Simulation summary

optB86b-vdW gives a 4-layer stack of BN in Ab Ca Bc Cb stacking (site order: bottom to top, uppercase = anion) (remark: not checked against measurements) a vertical distance between the adjacent surface atomic planes of layers 1 and 2, counted from the bottom of 3.258 Å, a vertical distance between the adjacent surface atomic planes of layers 2 and 3, counted from the bottom of 3.247 Å and a vertical distance between the adjacent surface atomic planes of layers 3 and 4, counted from the bottom of 3.271 Å.